wurtzite AlN (P63mc), Zn on Al's site next to a vacancy of N, charge -1, spin 1/2, about Cs symmetry, nucleus: N with 4 Al at 1.88 to 1.90 Å, 3.72 Å from the atom with the most spin, mean of 2 alike / DFT-HSE06 / ¹⁴N isotropic hyperfine coupling constant: 12.5 MHz / axial part b of the ¹⁴N hyperfine interaction (A∥ = a_iso + 2b): 1.32 MHz / ¹⁴N nuclear quadrupole coupling constant: -0.20 MHz / electric field gradient asymmetry parameter: 0.85 / net spin within the atom's Voronoi cell: 0.030 electrons / s-orbital spin population in the atom's PAW sphere: 0.004 electrons
β-silicon nitride, titanium on the silicon site neighboring phosphorus on the silicon site, charge 0, spin 1/2, about C1 symmetry, nucleus: N with 3 Si at 1.74 to 1.76 Å, 3.16 Å from the atom with the most spin / DD-PBE0 on HSE06 geometries / ¹⁴N isotropic hyperfine coupling constant: 5.25 MHz / axial part b of the ¹⁴N hyperfine interaction (A∥ = a_iso + 2b): 0.57 MHz / ¹⁴N nuclear quadrupole coupling constant: -2.37 MHz / net spin within the atom's Voronoi cell: 0.015 electrons
wurtzite GaN (P63mc), As on N's site next to P on N's site, charge +1, spin 1/2, about C1 symmetry, nucleus: N with 4 Ga at 1.92 to 1.97 Å, 3.32 Å from the atom with the most spin / DD-PBE0 on HSE06 geometries / ¹⁴N isotropic hyperfine coupling constant: 10.2 MHz / axial part b of the ¹⁴N hyperfine interaction (A∥ = a_iso + 2b): 3.30 MHz / ¹⁴N nuclear quadrupole coupling constant: 0.31 MHz / net spin within the atom's Voronoi cell: 0.065 electrons
h-BN (P63/mmc), Al on B's site next to Al on B's site, at the measured lattice, charge +1, spin 1/2, about C2 symmetry, nucleus: N with 2 B at 1.42 to 1.43 Å and 1 Al at 1.77 Å, 2.63 Å from the atom with the most spin, mean of 2 alike / PBEsol on HSE06 geometries / ¹⁴N isotropic hyperfine coupling constant: 8.39 MHz / axial part b of the ¹⁴N hyperfine interaction (A∥ = a_iso + 2b): 6.16 MHz / ¹⁴N nuclear quadrupole coupling constant: -1.32 MHz / net spin within the atom's Voronoi cell: 0.113 electrons
orthorhombic Si2N2O (disilicon dinitride oxide) (Cmc2_1), phosphorus on the silicon site neighboring boron on the silicon site, charge -1, spin 1/2, about C1 symmetry, nucleus: N with 1 P at 1.73 Å and 2 Si at 1.73 to 1.74 Å, 1.73 Å from the atom with the most spin / DFT-HSE06 (remark: this charge is never the stable one) / ¹⁴N isotropic hyperfine coupling constant: 47.2 MHz / axial part b of the ¹⁴N hyperfine interaction (A∥ = a_iso + 2b): 2.78 MHz / ¹⁴N nuclear quadrupole coupling constant: -2.84 MHz / electric field gradient asymmetry parameter: 0.66 / net spin within the atom's Voronoi cell: 0.074 electrons / s-orbital spin population in the atom's PAW sphere: 0.015 electrons
monoclinic ZrO2 (P21/c), N on O's site next to N on O's site, charge +1, spin 1/2, on the O site with 3 Zr at a mean 2.09 Å and the O site with 3 Zr at a mean 2.09 Å, about C1 symmetry, nucleus: N with 1 N at 1.35 Å and 3 Zr at 2.21 to 2.22 Å, part of the defect, 1.35 Å from the atom with the most spin / DD-PBE0 on HSE06 geometries / ¹⁴N isotropic hyperfine coupling constant: 2.67 MHz / axial part b of the ¹⁴N hyperfine interaction (A∥ = a_iso + 2b): 13.1 MHz / net spin within the atom's Voronoi cell: 0.252 electrons
theta-aluminium oxide, aluminum vacancy neighboring nitrogen on the oxygen site, charge 0, spin 1, on the Al site with 4 O at a mean 1.77 Å and the O site with 3 Al at a mean 1.83 Å, about Cs symmetry, nucleus: N with 1 O at 1.27 Å and 1 Al at 2.30 Å, part of the defect and with the most spin / DFT-HSE06 / ¹⁴N isotropic hyperfine coupling constant: 32.8 MHz / axial part b of the ¹⁴N hyperfine interaction (A∥ = a_iso + 2b): -20.9 MHz / ¹⁴N nuclear quadrupole coupling constant: 2.19 MHz / electric field gradient asymmetry parameter: 0.16 / net spin within the atom's Voronoi cell: 1.407 electrons / s-orbital spin population in the atom's PAW sphere: 0.040 electrons